Calculated properties

MACE-MPA-0 (machine-learned potential) run on In3SiCP2N [Pm] finished: bulk elastic modulus = 85 GPa
MS1 run on C₆H₁₂N₃OP [R3m], at 8 GPa finished: effective mass of electrons = 0.93 m_e
DFT-HSE06 run on rutile TiO2 [P42/mnm] finished: calculated energy band gap = 3.38 eV; vs observed: band gap = 3.0 eV (rutile)
MACE-MPA-0 (machine-learned potential) run on Ta2WCo9 [R3m] finished: elastic stiffness coefficient c44 = 98.06 GPa, Poisson's ratio from the Hill-averaged bulk and shear moduli = 0.297, polycrystalline longitudinal sound velocity = 5.638 km s⁻¹, shear sound speed (polycrystalline) = 3.032 km s⁻¹, elastic Debye temperature θD = 440.3 K
PBEsol+DMFT run on wolframite NiWO₄, at 4 GPa finished: largest long-lived d-shell local moment in the paramagnetic state = 1.821 μB, largest instantaneous d-shell moment m_inst = 1.875 μB
DFT-PBEsol run on Zr₂CoAs₂ [P6₃/mmc] finished: density of states within about 0.2 eV of the Fermi energy = 0.517 states/eV per atom, highest spin moment of any atom = 0.485 μB
DFT-r2SCAN run on Y₂SiCrO₈ [I4̄] finished: volume = 11.4 Å³ per atom
DFT (LDA) run on RuCo₂AlC [P4/mmm] (remark: doubtful: the smearing may have much effect on the result) finished: magnetic moment per atom = 0.00 μB per atom
PET-OMat-S (machine-learned potential) run on Co2Ag2Cu3 [I4mm] finished: heat of formation = 0.24 eV atom⁻¹
DFT (LDA) run on Fe3Pt2Pd5 [P4/mmm] (remark: doubtful) finished: magnetic moment per atom = 0.32 μB per atom
DFT-r2SCAN run on TaPt₂ [Fd3̄m] finished: heat of formation = -0.27 eV atom⁻¹
optB86b-vdW run on Mn5Au [Cmmm] finished: density of states within about 0.4 eV of the Fermi energy = 1.313 states/eV per atom, highest spin moment of any atom = 3.608 μB
DFT-r2SCAN run on Rh6CoNiAl8 [I4/mmm], -1.5% biaxial strain in the (001) plane finished: strain along the (001) plane normal = 1.517 %
r²SCAN+D3(BJ) run on Ca₆SO₂I₆ [P3̄1m] finished: volume = 28.6 Å³ per atom
MACE-MPA-0 (machine-learned potential) run on MgHg₂ZnTe₄ [I4̄] (remark: without LO-TO splitting) finished: highest phonon wavenumber at q = 0 (without LO–TO splitting) = 229 cm⁻¹
PET-MAD-S 1.6 (machine-learned potential) run on In₄AlP₂Sb₃ [Imm2] finished: heat of formation = -0.27 eV atom⁻¹
DFT-r2SCAN run on Cs₂TiClBr₅ [I4mm], on the lattice of Cs2HfClBr5 finished: mean NN distance = 2.782 Å, avg. NN distance at the Ti site (6 neighbors) = 2.499 Å
DFT-r2SCAN run on Zr₄TiC₄ [I4/m] finished: density of states within about 0.2 eV of the Fermi energy = 0.284 states/eV per atom, Hill-averaged shear modulus GH = 137.2 GPa, VRH Young's modulus = 330.3 GPa, elastic stiffness coefficient c11 = 363.5 GPa, elastic stiffness coefficient c12 = 93.68 GPa, elastic stiffness coefficient c13 = 85.33 GPa
DFT-PBEsol run on Co₃AlNi₄ [P2/m], on the lattice of Co3CuNi4 finished: mean NN distance = 2.405 Å, avg. NN distance at the Al site (12 neighbors) = 2.478 Å
DFT-PBEsol run on In₂CoSn [P6₃/mmc] (remark: doubtful) finished: density of states within about 0.2 eV of the Fermi energy = 0.736 states/eV per atom, highest spin moment of any atom = 0.640 μB
PET-OMat-S (machine-learned potential) run on MgCdHg₂Se₄ [P3m1], P3m1 order with 30% unlike pairs finished: elastic stiffness coefficient c44 = 13.41 GPa, max. Γ phonon freq. (computed cell) = 276.0 cm⁻¹, total energy with respect to the P3m1 configuration with 20% unlike-atom pairs = 2.153 meV/atom, Poisson's ratio from the Hill-averaged bulk and shear moduli = 0.345, polycrystalline longitudinal sound velocity = 3.248 km s⁻¹, shear sound speed (polycrystalline) = 1.580 km s⁻¹
r²SCAN+D3(BJ) run on Ca₃YPt₄ [I4/mmm] finished: heat of formation = -1.05 eV atom⁻¹
DFT-HSE06 run on MgHgSn₂As₄ [I4̄] finished: volume = 27.9 Å³ per atom
DFT-PBEsol run on Y₃Ru₂In [P4/mmm] finished: density of states within about 0.2 eV of the Fermi energy = 0.534 states/eV per atom
DFT-HSE06 run on WP [Fm3̄m] finished: density of states within about 0.2 eV of the Fermi energy = 0.888 states/eV per atom, avg. Fermi velocity vF = 6.181 10⁵ m/s
r²SCAN+D4 run on C₅H₇N₁₁O₆ [P1̄], at 1 GPa finished: calculated direct gap Eg,dir = 1.919 eV
DFT-r2SCAN run on AgNi₂AlTe₄ [I4̄2m], on the lattice of AgZn2AlTe4 finished: elastic stiffness coefficient c33 = 45.10 GPa, elastic stiffness coefficient c44 = 19.12 GPa, Poisson's ratio from the Hill-averaged bulk and shear moduli = 0.302, polycrystalline longitudinal sound velocity = 3.159 km s⁻¹, shear sound speed (polycrystalline) = 1.681 km s⁻¹, elastic Debye temperature θD = 180.7 K
LAK run on GeSi13 [Cm] (remark: doubtful) finished: effective mass of electrons = 0.28 m_e
DFT-r2SCAN run on B5P2Bi2Sb [R3m] finished: volume = 16.4 Å³ per atom
OFR2 run on ZnAu5P [P4/mmm] finished: calculated energy band gap = 0.00 eV
HISS run on TaNb₂Cr₂N₅ [Imm2], at 10 GPa finished: highest spin moment of any atom = 2.565 μB
DFT-PBEsol run on PtS [P42/mmc], +1.5% biaxial strain in the (001) plane, other dimensions held finished: lowest ω_opt(Γ) (< 0 if imaginary) = 105.8 cm⁻¹